Simulation summary

C₇H₆CuMo₂N₄O₇ in P1̄ by r²SCAN+rVV10 -> average atomic basin volume of copper from Bader analysis 10.6 Å³, average atomic basin volume of molybdenum from Bader analysis 9.2 Å³, average atomic basin volume of carbon from Bader analysis 9.4 Å³, average atomic basin volume of oxygen from Bader analysis 14.7 Å³, average atomic basin volume of nitrogen from Bader analysis 11.5 Å³, average atomic basin volume of hydrogen from Bader analysis 4.4 Å³
SrPt₂Ga₅ in Immm by r2SCAN meta-GGA -> average atomic basin volume of strontium from Bader analysis 18.8 Å³, average atomic basin volume of platinum from Bader analysis 24.8 Å³, average atomic basin volume of gallium from Bader analysis 16.6 Å³
Li3YS3 in R-3 by r2SCAN meta-GGA -> average atomic basin volume of lithium from Bader analysis 3.6 Å³, average atomic basin volume of yttrium from Bader analysis 14.4 Å³, average atomic basin volume of sulfur from Bader analysis 36.4 Å³
Ba₃CeMgS₆ in R3̄c by r²SCAN+rVV10 -> average atomic basin volume of barium from Bader analysis 26.2 Å³, average atomic basin volume of cerium from Bader analysis 19.5 Å³, average atomic basin volume of magnesium from Bader analysis 5.6 Å³, average atomic basin volume of sulfur from Bader analysis 30.7 Å³
C₁₀H₈ClMnN₃O₂ in P1̄ by r²SCAN+rVV10 -> average atomic basin volume of manganese from Bader analysis 11.2 Å³, average atomic basin volume of carbon from Bader analysis 9.5 Å³, average atomic basin volume of oxygen from Bader analysis 17.5 Å³, average atomic basin volume of nitrogen from Bader analysis 12.1 Å³, average atomic basin volume of hydrogen from Bader analysis 6.2 Å³, average atomic basin volume of chlorine from Bader analysis 32.1 Å³
LaMgRuIn3 in Pmma by r2SCAN meta-GGA -> average atomic basin volume of lanthanum from Bader analysis 24.5 Å³, average atomic basin volume of magnesium from Bader analysis 6.7 Å³, average atomic basin volume of ruthenium from Bader analysis 25.5 Å³, average atomic basin volume of indium from Bader analysis 26.8 Å³
Ca₃Au₅Ga₆ in Pmmn by r2SCAN meta-GGA -> average atomic basin volume of calcium from Bader analysis 13.5 Å³, average atomic basin volume of gold from Bader analysis 26.2 Å³, average atomic basin volume of gallium from Bader analysis 16.9 Å³
Sc₆Ge₂AsTe₃ in C2/m by r2SCAN meta-GGA -> average atomic basin volume of scandium from Bader analysis 11.9 Å³, average atomic basin volume of germanium from Bader analysis 32.1 Å³, average atomic basin volume of arsenic from Bader analysis 31.6 Å³, average atomic basin volume of tellurium from Bader analysis 37.2 Å³
SrTeO₃ in C2 by r2SCAN meta-GGA -> average atomic basin volume of strontium from Bader analysis 17.2 Å³, average atomic basin volume of tellurium from Bader analysis 22.5 Å³, average atomic basin volume of oxygen from Bader analysis 16.8 Å³
CdGaIBr4 in C2/m by r²SCAN+rVV10 -> average atomic basin volume of cadmium from Bader analysis 21.7 Å³, average atomic basin volume of gallium from Bader analysis 13.0 Å³, average atomic basin volume of iodine from Bader analysis 48.6 Å³, average atomic basin volume of bromine from Bader analysis 40.9 Å³
Ba2PdCuZn6 in Fm-3m by r2SCAN meta-GGA -> average atomic basin volume of barium from Bader analysis 28.1 Å³, average atomic basin volume of palladium from Bader analysis 23.0 Å³, average atomic basin volume of copper from Bader analysis 16.8 Å³, average atomic basin volume of zinc from Bader analysis 21.6 Å³
C₈H₂₀N₂O₄ in P1̄ by r²SCAN+rVV10 -> average atomic basin volume of carbon from Bader analysis 8.1 Å³, average atomic basin volume of hydrogen from Bader analysis 5.4 Å³, average atomic basin volume of oxygen from Bader analysis 17.7 Å³, average atomic basin volume of nitrogen from Bader analysis 13.2 Å³
Zn₂SnSiN₄ in Pmn2₁ by r2SCAN meta-GGA -> average atomic basin volume of zinc from Bader analysis 10.6 Å³, average atomic basin volume of tin from Bader analysis 13.2 Å³, average atomic basin volume of silicon from Bader analysis 3.3 Å³, average atomic basin volume of nitrogen from Bader analysis 14.1 Å³
Y2IrSi2 in P4/mbm by r2SCAN meta-GGA -> average atomic basin volume of yttrium from Bader analysis 15.1 Å³, average atomic basin volume of iridium from Bader analysis 26.7 Å³, average atomic basin volume of silicon from Bader analysis 18.8 Å³
C₁₅H₁₆IN₃O₅ in P1̄ by r²SCAN+rVV10 -> average atomic basin volume of carbon from Bader analysis 8.9 Å³, average atomic basin volume of hydrogen from Bader analysis 5.8 Å³, average atomic basin volume of oxygen from Bader analysis 15.9 Å³, average atomic basin volume of nitrogen from Bader analysis 12.4 Å³, average atomic basin volume of iodine from Bader analysis 44.7 Å³
FrYbS₂ in R3̄m by r²SCAN+rVV10 -> average atomic basin volume of francium from Bader analysis 37.6 Å³, average atomic basin volume of ytterbium from Bader analysis 14.7 Å³, average atomic basin volume of sulfur from Bader analysis 31.3 Å³